Calculated properties

triclinic MgAg₅Au₅ (P1̄, No. 2) by r²SCAN => n(Ag 4d) per atom summed over filled states 9.9, occupied Ag 4d band center relative to the Fermi level -4.66 eV, n(Au 5d) per atom summed over filled states 9.8, occupied Au 5d band center relative to the Fermi level -4.38 eV
CsRbTcF6 (P-31c) by r²SCAN => E_form -2.83 eV per atom
orthorhombic Ba₂SrBi₆Ta₆O₂₇ (Immm, No. 71) by r²SCAN shifted to the HSE06 gap+SOC => refractive index along the a axis at 589 nm 2.39, refractive index along the b axis at 589 nm 2.39, refractive index along the c axis at 589 nm 2.32
trigonal Ag₂ZrF₈ (P3̄m1, No. 164) by r²SCAN shifted to the HSE06 gap => long-wavelength index of refraction 2.11, ε_∞ 4.45, refractive index n (λ = 589 nm) 2.58, Δn(λ → ∞) 1.239, Δn(589 nm) 2.113, Abbe coefficient 1.8